Compound  Space group  Case  Theory  Remark  Result
orthorhombic intermetallic AgCoIn2Bi2  No. 22  -  PBEsol+SOC  -  average DOS within approximately ±0.2 eV of the Fermi level 0.742 states/eV per atom; largest atomic spin magnetic moment 0.886 μB; magnitude of the largest atomic orbital magnetic moment 0.134 μB
monoclinic CaFeOSe  No. 4  -  PBEsol  -  formation energy -1.52 eV per atom
monoclinic copper indium aluminum oxide Cu3In2AlO6  No. 12  -  SG4  doubtful  hole effective mass (harmonic mean over directions) 6.006 m₀
Au2SiS3  Cmc21  -  rVV10  -  bulk modulus K 27 GPa
montroydite (HgO)  Pnma  -2% biaxial strain in the (001) plane  HISS  -  theoretical E_g^dir 3.742 eV
trigonal Be6S5O  No. 157  -  rVV10  -  volume per atom 13.1 Å³/atom
B1 indium(III) phosphide  -  under biaxial strain of +1% in the (110) plane  LDA  -  average DOS within approximately ±0.2 eV of the Fermi level 0.522 states/eV per atom; average Fermi velocity 7.752 10⁵ m/s; strain energy 1.919 meV per atom; average in-plane stress (σ_xx + σ_yy)/2 (tensile > 0) 1.624 GPa
rhombohedral intermetallic Ti3Mo3PtAl  No. 146  -  WC  -  average DOS within approximately ±0.2 eV of the Fermi level 0.971 states/eV per atom
tetragonal hafnium iridium bismuth antimonide Hf2Ir2BiSb  No. 115  -  B3PW91  -  theoretical bandgap 1.17 eV
tetragonal intermetallic LaY2Cu  No. 99  -  PBEsol  -  volume per atom 26.9 Å³/atom
triclinic indium aluminum gallium selenide In2AlGaSe4  No. 1  -  HSE06  -  theoretical bandgap 1.51 eV
SrZnOTe  P63mc  +0.75% biaxial strain in the (10-10) plane  PBEsol  -  strain energy 0.686 meV per atom; average in-plane stress (σ_xx + σ_yy)/2 (tensile > 0) 0.636 GPa
monoclinic magnesium hafnium zirconium nitride Mg3HfZr5N3  No. 8  -  r2SCAN  doubtful  mixing enthalpy with respect to C2/m MgZr2N and C2/m MgHf2N -1.139 meV per atom
tetragonal Mg4S2SeTe  No. 99  -  SCAN+rVV10  -  m_e* 0.33 m₀
Rb3KI4  Cmmm  -2% biaxial strain in the (001) plane  r2SCAN  -  lattice constant a 10.16 Å; lattice parameter b 14.36 Å; lattice parameter c 5.265 Å; crystallographic density D_x 3.472 g/cc; average nearest-neighbour interatomic distance 3.575 Å; minimum distance from K to its nearest neighbors 3.529 Å
orthorhombic intermetallic MoPtNi2  No. 25  -  r2SCAN  -  volume per atom 12.9 Å³/atom